- BYF (BaY₂F₈) (P4/mmm, no. 123), for T = 300 K: r2SCAN cubic anharmonic force as a percentage of the harmonic force at classical thermal displacements 19, percent 4-phonon contribution to τ⁻¹ of heat-carrying phonons 6, coherence contribution to lattice thermal conductivity in percent 8
- rhodochrosite (manganese carbonate), for T = 600 K: r2SCAN+U cubic anharmonic force as a percentage of the harmonic force at classical thermal displacements 18, percent 4-phonon contribution to τ⁻¹ of heat-carrying phonons 20, coherence contribution to lattice thermal conductivity in percent 16
- Zr₅Ge₃ (P6₃/mcm, no. 193), for T = 600 K: r2SCAN cubic anharmonic force as a percentage of the harmonic force at classical thermal displacements 18, percent 4-phonon contribution to τ⁻¹ of heat-carrying phonons 11, coherence contribution to lattice thermal conductivity in percent 5
- BaSrGa₄O₈ (Imm2, no. 44), for T = 300 K: r2SCAN cubic anharmonic force as a percentage of the harmonic force at classical thermal displacements 18, percent 4-phonon contribution to τ⁻¹ of heat-carrying phonons 13, coherence contribution to lattice thermal conductivity in percent 15
- SnP2O6F2 (P-3), at 300 K: r2SCAN+rVV10 cubic anharmonic force as a percentage of the harmonic force at classical thermal displacements 13, percent 4-phonon contribution to τ⁻¹ of heat-carrying phonons 19, coherence contribution to lattice thermal conductivity in percent 5
- CaSnIrO₆ (P3̄1c, no. 163), for T = 600 K: r2SCAN cubic anharmonic force as a percentage of the harmonic force at classical thermal displacements 21, percent 4-phonon contribution to τ⁻¹ of heat-carrying phonons 8, coherence contribution to lattice thermal conductivity in percent 10
- TbBi₂O₄I (P4/mmm, no. 123), for T = 600 K: r2SCAN cubic anharmonic force as a percentage of the harmonic force at classical thermal displacements 22, percent 4-phonon contribution to τ⁻¹ of heat-carrying phonons 19, coherence contribution to lattice thermal conductivity in percent 11
- CoGa(BO3)2 (R-3), at 300 K: r2SCAN+U cubic anharmonic force as a percentage of the harmonic force at classical thermal displacements 12, percent 4-phonon contribution to τ⁻¹ of heat-carrying phonons 2, coherence contribution to lattice thermal conductivity in percent 1
- K₂Mg₂Si₂O₇ (P3̄1m, no. 162), for T = 600 K: r2SCAN cubic anharmonic force as a percentage of the harmonic force at classical thermal displacements 20, percent 4-phonon contribution to τ⁻¹ of heat-carrying phonons 14, coherence contribution to lattice thermal conductivity in percent 18
- CrSb2S6 (C2/m), at 300 K: r2SCAN+rVV10 cubic anharmonic force as a percentage of the harmonic force at classical thermal displacements 17, percent 4-phonon contribution to τ⁻¹ of heat-carrying phonons 5, coherence contribution to lattice thermal conductivity in percent 2
- Y2MoO6 (C2/c), at 600 K: r2SCAN cubic anharmonic force as a percentage of the harmonic force at classical thermal displacements 20, percent 4-phonon contribution to τ⁻¹ of heat-carrying phonons 10, coherence contribution to lattice thermal conductivity in percent 42
- Sr3Ga3Ge2NbO14 (P321), at 300 K: r2SCAN cubic anharmonic force as a percentage of the harmonic force at classical thermal displacements 16, percent 4-phonon contribution to τ⁻¹ of heat-carrying phonons 17, coherence contribution to lattice thermal conductivity in percent 29
- BaMn₂AsP (I4mm, no. 107), for T = 300 K: r2SCAN cubic anharmonic force as a percentage of the harmonic force at classical thermal displacements 20, percent 4-phonon contribution to τ⁻¹ of heat-carrying phonons 13, coherence contribution to lattice thermal conductivity in percent 2
- half-Heusler YAuSn, for T = 300 K: r2SCAN cubic anharmonic force as a percentage of the harmonic force at classical thermal displacements 16, percent 4-phonon contribution to τ⁻¹ of heat-carrying phonons 6, coherence contribution to lattice thermal conductivity in percent 1
- Ca₂HfTiO₆ (P2₁/c, no. 14), for T = 300 K: r2SCAN cubic anharmonic force as a percentage of the harmonic force at classical thermal displacements 15, percent 4-phonon contribution to τ⁻¹ of heat-carrying phonons 8, coherence contribution to lattice thermal conductivity in percent 15
- CsMnP (P4/nmm, no. 129), for T = 600 K: r2SCAN+rVV10 cubic anharmonic force as a percentage of the harmonic force at classical thermal displacements 29, percent 4-phonon contribution to τ⁻¹ of heat-carrying phonons 18, coherence contribution to lattice thermal conductivity in percent 4
- Cs3MnO3 (P-1), at 300 K: r2SCAN+U cubic anharmonic force as a percentage of the harmonic force at classical thermal displacements 23, percent 4-phonon contribution to τ⁻¹ of heat-carrying phonons 14, coherence contribution to lattice thermal conductivity in percent 22
- Cr₃B₇O₁₃I (F4̄3c, no. 219), for T = 300 K: r2SCAN+U cubic anharmonic force as a percentage of the harmonic force at classical thermal displacements 10, percent 4-phonon contribution to τ⁻¹ of heat-carrying phonons 6, coherence contribution to lattice thermal conductivity in percent 18
- CsGaS₃ (P2₁/c, no. 14), for T = 300 K: r2SCAN+rVV10 cubic anharmonic force as a percentage of the harmonic force at classical thermal displacements 20, percent 4-phonon contribution to τ⁻¹ of heat-carrying phonons 17, coherence contribution to lattice thermal conductivity in percent 22
- Cu₂HgGeTe₃S (Cm, no. 8), for T = 300 K: r2SCAN+rVV10 cubic anharmonic force as a percentage of the harmonic force at classical thermal displacements 24, percent 4-phonon contribution to τ⁻¹ of heat-carrying phonons 21, coherence contribution to lattice thermal conductivity in percent 4
- Ti8GeSi7 (P-1), at 300 K: r2SCAN cubic anharmonic force as a percentage of the harmonic force at classical thermal displacements 13, percent 4-phonon contribution to τ⁻¹ of heat-carrying phonons 1
- AgAuSe₄ (P2/c, no. 13), for T = 600 K: r2SCAN cubic anharmonic force as a percentage of the harmonic force at classical thermal displacements 28, percent 4-phonon contribution to τ⁻¹ of heat-carrying phonons 24, coherence contribution to lattice thermal conductivity in percent 19
- Sr₄SnTe₅ (I4, no. 79), for T = 300 K: r2SCAN+rVV10 cubic anharmonic force as a percentage of the harmonic force at classical thermal displacements 22, percent 4-phonon contribution to τ⁻¹ of heat-carrying phonons 21, coherence contribution to lattice thermal conductivity in percent 8
- α-VO(TeO₃), for T = 600 K: r2SCAN+U cubic anharmonic force as a percentage of the harmonic force at classical thermal displacements 20, percent 4-phonon contribution to τ⁻¹ of heat-carrying phonons 7, coherence contribution to lattice thermal conductivity in percent 14
- Cu2HgSnTeSe3 (Cm), at 300 K: r2SCAN+rVV10 cubic anharmonic force as a percentage of the harmonic force at classical thermal displacements 24, percent 4-phonon contribution to τ⁻¹ of heat-carrying phonons 25, coherence contribution to lattice thermal conductivity in percent 5
- Sr₂ScAlO₅ (Ima2, no. 46), for T = 600 K: r2SCAN cubic anharmonic force as a percentage of the harmonic force at classical thermal displacements 21, percent 4-phonon contribution to τ⁻¹ of heat-carrying phonons 21, coherence contribution to lattice thermal conductivity in percent 44
- NiGaS₂ (I2₁2₁2₁, no. 24), for T = 600 K: r2SCAN cubic anharmonic force as a percentage of the harmonic force at classical thermal displacements 30, percent 4-phonon contribution to τ⁻¹ of heat-carrying phonons 22, coherence contribution to lattice thermal conductivity in percent 11
- MnAsO₄·H₂O (C2/c, no. 15), for T = 300 K: r2SCAN+U cubic anharmonic force as a percentage of the harmonic force at classical thermal displacements 17, percent 4-phonon contribution to τ⁻¹ of heat-carrying phonons 15, coherence contribution to lattice thermal conductivity in percent 7
- Gd₂IrO₆ (P2₁2₁2₁, no. 19), for T = 300 K: r2SCAN cubic anharmonic force as a percentage of the harmonic force at classical thermal displacements 16, percent 4-phonon contribution to τ⁻¹ of heat-carrying phonons 3, coherence contribution to lattice thermal conductivity in percent 8
- olivine iron phosphate, for T = 300 K: r2SCAN+U cubic anharmonic force as a percentage of the harmonic force at classical thermal displacements 13, percent 4-phonon contribution to τ⁻¹ of heat-carrying phonons 5, coherence contribution to lattice thermal conductivity in percent 4
- Zn₅Al₂S₈ (I4̄m2, no. 119), for T = 600 K: r2SCAN cubic anharmonic force as a percentage of the harmonic force at classical thermal displacements 26, percent 4-phonon contribution to τ⁻¹ of heat-carrying phonons 15, coherence contribution to lattice thermal conductivity in percent 4
- BaNd₂PtO₅ (P4/mbm, no. 127), for T = 300 K: r2SCAN cubic anharmonic force as a percentage of the harmonic force at classical thermal displacements 15, percent 4-phonon contribution to τ⁻¹ of heat-carrying phonons 11, coherence contribution to lattice thermal conductivity in percent 14